[linear response in PBEsol] fluorite-type NbH₂ [Fm3̄m, cubic]: dimensionless e-ph coupling constant = 0.39
[r2SCAN+rVV10] Cs2AgYBr6 [Fm-3m]: formation energy per atom = -1.8 eV per atom
[r²SCAN] Li₃LaSb₂ [P3̄m1, trigonal]: mean atomic volume = 23 Å^3/atom
[linear response in PBEsol] Cr3Si-type Mo₃Pt: dimensionless e-ph coupling constant = 1.02
[r2SCAN+rVV10] YPdSb [F4̄3m, cubic], (100) facet: surface energy = 1.3 J m-2
[linear response in r2SCAN] fcc ScH₂: dimensionless e-ph coupling constant = 0.31
[r2SCAN with independent particles and HSE06's gap, where absorption reaches 1 per μm] Rb₂GeF₆ [P3̄m1, trigonal], gap: HSE06, wavelength: 589, thickness: 500: optical absorption edge taken at α = 1 μm⁻¹ = 9.02 eV
[a calculation of effective masses (r2SCAN on HSE06's structure, without spin-orbit coupling)] RbInO2 [R-3m]: m_h* along the lightest direction = 2.18 m_0, largest principal effective mass of holes = 3.28 m_0, energy separation to the next band at the valence band maximum = 0.06 eV, smallest splitting between the lowest and next conduction bands near the conduction band minimum = 2.83 eV, minimum VB1–VB2 splitting over states near the VBM = 0.01 eV